Crystal	Space group	Theory	Result
NiRu2Ga3	P4/mmm	r²SCAN	λ at the reflectance dip 660 nm; reflectance at the dip 42 %
Li2CoP2O7	C2/c	r2SCAN+U shifted to the HSE06 gap	direct optical absorption onset E_onset at 1 μm⁻¹ 5.52 eV; theoretical absorption onset energy minus bandgap 0.79 eV; direct optical absorption onset E_onset at 10 μm⁻¹ 5.58 eV; direct absorption coefficient at 589 nm 0.00 per μm; photovoltaic efficiency limit of a 0.5 μm film from direct optical transitions 0.0 %
KTaWO6	Ima2	r²SCAN	principal EFG component Vzz at the K site 2.16 ×10²¹ V/m²; K quadrupolar asymmetry parameter ηQ 0.16; magnitude of the K quadrupole coupling constant 3.15 MHz; highest-frequency K NQR line 1.58 MHz; principal EFG component Vzz at the Ta site -9.83 ×10²¹ V/m²; Ta quadrupolar asymmetry parameter ηQ 0.53
CoCrO4	Pnma	r2SCAN+U	electron band mass 4.30 m₀
intermetallic FeSn4	I4/mmm	r²SCAN	bulk modulus K 62 GPa
barium ruthenium rhodium arsenide (BaRuRhAs2)	I-4m2	r²SCAN	dNN(Rh–As) 2.43 Å; dNN(Ru–As) 2.43 Å; dNN(Ba–As) 3.47 Å
BaCaCu2As2	P-3m1	r²SCAN	average Ba Bader charge 1.29 e; average Ca Bader charge 1.44 e; average Cu Bader charge -0.10 e; average As Bader charge -1.26 e
CsInNbCl6	C2/c	r2SCAN+rVV10 shifted to the HSE06 gap	refractive index n along [010] at λ = 589 nm 1.86; refractive index at 589 nm nearly normal to the ab plane 1.87; refractive index n at 10° from [100] (λ = 589 nm) 2.06
ZnIrSbO6	P42nm	r²SCAN	theoretical smallest direct gap 0.67 eV; bandgap calculated with spin–orbit coupling (SOC) 0.51 eV
AgMnBrCl6	C2	r2SCAN+U+rVV10 shifted to the HSE06 gap	refractive index n at 39° from [100] (λ = 589 nm) 2.18; principal refractive index at 589 nm (axis inclined 38° to c) 2.39; refractive index n along [010] at λ = 589 nm 2.53
LaPdAgSi2	I-4m2	r²SCAN	electronic density of states at the Fermi level N(EF) 0.36 per eV per atom
CoPt(NH3)4(C2O4)2·4H2O	I222	r2SCAN+U+rVV10	dNN(H–O) 0.98 Å; dNN(N–H) 1.02 Å; dNN(C–O) 1.24 Å; dNN(Co–O) 2.01 Å; dNN(N–Pt) 2.05 Å